Calculated properties

ZrRuZnIn (F-43m) was studied in r2SCAN-L, where its cell volume per atom equals 17.5 Å3/atom.
Hf2MoIn (P4/mmm) (at p = 6 GPa) was studied in DFT (r2SCAN), where its cell volume per atom equals 19.1 Å3/atom.
B2 PdIn (+1% (111) biaxial strain) was studied in r2SCAN+rVV10, where its cell volume per atom equals 17.5 Å3/atom.
KRbRuSe2Cl4 (I-4m2) was studied in DFT-PBEsol, where its cell volume per atom equals 24.9 Å3/atom.